First-principles data

[AM05] rutile germanium dioxide(1 1 0), thickness t = 6.3 Å: valence band maximum below the vacuum level = 7.88 eV